[r²SCAN] BiUO4 (space group R-3m), (01-12) surface: surface energy = 0.67 J/m2
[r²SCAN] Co2TaHf (space group #225): net moment = 0.73 μB/atom